Simulation summary

Compound  Symmetry  Method  Highest magnetic moment on any atom [Bohr magnetons]  Spontaneous magnetization [T]  Magnitude of the spin polarization at the Fermi level [%]  E(lowest non-FM order) − E(FM) [meV per magnetic atom]
Fe4AlSi3  R3  DFT-r2SCAN  1.57  0.70  69  43